DFT results

| Compound | Symmetry | Method | ΔHf [eV atom⁻¹] |
|---|---|---|---|
| AgHgCdSiS4 | I-4 | GAM | -0.3 |